Calculated properties

At the r²SCAN level, Os3As4Te2 [P21/c, no. 14] shows a net magnetic moment μ of 0.00 Bohr magnetons per atom.

According to a learned potential, which relaxed it where DFT didn't, Li7Nb2C3 [P-3m1] has a volume after relaxation with a machine-learning potential only of 16.01 Å^3/atom, a formation energy after relaxation with a machine-learned potential only of -0.096 eV/atom and an energy above hull (E_hull) from relaxation with only a machine learning interatomic potential of 159 meV atom⁻¹.

According to HSE, LiBi3O4I2 [Amm2] has a calculated energy gap of 2.74 eV.

At the HSE level, CsSrYBr6 [Pc, no. 7] shows a calculated minimum direct energy gap of 5.32 eV.